Computed values

Q: What does DFT (r2SCAN) give for the ZnCu2CaBa2O6(101) surface [P4/mmm] (3.7 Å film)?
A: The γ_surf is 0.78 J/m2.

Task: estimate the DFT (PBEsol) result for Ag substituting for Hg in SnHgNa2Se4 [I-4] (1 in 4).
Answer: net spin magnetic moment per cell 1 Bohr magnetons and maximum local spin moment 0.183 Bohr magnetons

Q: What does BEEF-vdW give for TaNb5Ru6 [Immm]?
A: The density of states within about 0.4 eV of the Fermi energy is 0.728 states/eV per atom.

Task: estimate the HSE12 result for the CuPd5Mg4(110) surface [P4/mmm] (8.9 Å film).
Answer: computed energy gap 0.00 eV

Q: What does PET-OMat-S (machine-learned potential) give for In2Hf [Cmmm]?
A: The formation energy from the elements is -0.14 eV/atom.

Task: estimate the DFT (r2SCAN) result for Be3ZnTeS3 [R3m].
Answer: isotropic aggregate VP 6.293 km/s, vt (polycrystal) 3.666 km/s and θD^el 465.1 K

Q: What does DFT (r2SCAN) give for the MnP-type PdSi(110) surface (7.3 Å film)?
A: The γ_surf is 1.41 J/m2.

Q: What does hybrid DFT (HSE06) give for Ni4TiZrHfAs4 [Pm]?
A: The computed energy gap is 0.00 eV.

Q: What does MACE-MPA-0 (machine-learned potential) give for Al2Zn2Pd3 [R-3m]?
A: The elastic modulus C44 is 24.18 GPa, the Poisson's ratio (Voigt–Reuss–Hill average) is 0.355, the isotropic aggregate VP is 4.492 km/s, the vt (polycrystal) is 2.132 km/s and the θD^el is 285.0 K.

Q: What does DFT (LDA) give for Ge substituting for N in ZnCN2 [C2] (1 in 16) (remark: doubtful: it includes the strain energy of another functional's geometry)?
A: The substitution energy is 4.77 eV.

Task: estimate the DFT (r2SCAN) result for Al substituting for In in antiperovskite InNi3N (1 in 8).
Answer: density of states within about 0.4 eV of the Fermi energy 0.385 states/eV per atom

Q: What does DFT (PBEsol) give for the (110) surface of Hf2InB2 [Cmmm] (6.1 Å film)?
A: The work function Φ is 3.67 eV.

Task: estimate the DFT (r2SCAN) result for Al3CoPt2 [P4/mmm].
Answer: density of states within about 0.4 eV of the Fermi energy 0.427 states/eV per atom

Q: What does PBEsol+DMFT give for ZnCoMn2 [F-43m]?
A: The maximum dynamically screened moment of a d shell in the paramagnetic state is 2.668 Bohr magnetons and the instantaneous d-shell moment (maximum over sites) is 3.060 Bohr magnetons.

Task: estimate the EAM (force field) result for MgTi [P4/nmm] (remark: doubtful: it relaxed to a cell whose proportions differ from the given one's by over 8%).
Answer: mean atomic volume 20.1 Å^3/atom

Task: estimate the DFT (PBEsol) result for RuNiCuAl2 [I4mm].
Answer: mean atomic volume 12.3 Å^3/atom

Q: What does DFT (LDA) give for a neutral S-on-Te antisite in a sheet of Ga2TeS (32-atom cell) (remark: doubtful)?
A: The IP is 5.78 eV.

Q: What does DFT (r2SCAN) give for the Al2Pd5La(100) surface [I4/mmm] (10.4 Å film)?
A: The work function Φ is 4.08 eV.

Q: What does DFT (PBEsol) give for Bi3Cu4In4Sb [P-43m] (remark: doubtful)?
A: The density of states within about 0.4 eV of the Fermi energy is 0.508 states/eV per atom.

Task: estimate the SevenNet-l3i5 (machine-learned potential) result for TiPdIn [P-62m] (remark: without LO-TO splitting).
Answer: highest Γ-point phonon frequency 211 cm^-1

Q: What does DFT (PBEsol) give for Cs substituting for Rb in RbHS [R3m] (1 in 12)?
A: The substitution energy is -0.03 eV.

Task: estimate the vdW-DF-cx result for Pd9Zr2Y [P4/mmm].
Answer: density of states within about 0.4 eV of the Fermi energy 0.157 states/eV per atom

Q: What does DFT (LDA) give for a freestanding sheet of RuSe2 [C2/m] (2 layers)?
A: The IP is 4.96 eV.

Q: What does DFT (LDA) give for P substituting for O (5-fold site) in V2MgO6 [C2/m] (1 in 36)?
A: The net spin magnetic moment per cell is 0.996 Bohr magnetons and the maximum local spin moment is 0.738 Bohr magnetons.

Task: estimate the hybrid DFT (HSE06) result for the CdPb2SeTe2(110) surface [C2/m] (8.3 Å film).
Answer: computed energy gap 1.77 eV

Task: estimate the RS-DDH result for arsenopyrite-type IrN2.
Answer: computed widest DOS gap near the Fermi level EF 0.745 eV and computed energy gap between occupied and unoccupied states 0.745 eV

Q: What does r2SCAN+D4 give for the (010) surface of Cu2SiS3 [Imm2] (10.8 Å film)?
A: The γ_surf is 0.49 J/m2.

Task: estimate the PBEsol0 result for PtTiZr2S8 [P2/m].
Answer: computed energy gap 1.97 eV

Q: What does hybrid DFT (HSE06) give for Ca2PtAl3 [R-3m]?
A: The elastic modulus C33 is 166.2 GPa, the elastic modulus C44 is 54.73 GPa and the Poisson's ratio (Voigt–Reuss–Hill average) is 0.218.

Q: What does revTPSS give for a neutral Rh vacancy in Rh3CaO4 [Pm-3n] (32-atom cell, from the pure elements) (remark: doubtful: it includes the strain energy of another functional's geometry)?
A: The energy of formation is 1.12 eV.

Q: What does PET-OMat-S (machine-learned potential) give for Cu substituting for Ag in AgHg2GaS4 [I-42m] (1 in 4)?
A: The substitution energy is -0.01 eV.

Task: estimate the hybrid DFT (HSE06) result for CsBrF [I4/mmm].
Answer: elastic modulus C44 4.28 GPa, Poisson's ratio (Voigt–Reuss–Hill average) 0.326, isotropic aggregate VP 2.526 km/s, vt (polycrystal) 1.283 km/s and θD^el 135.2 K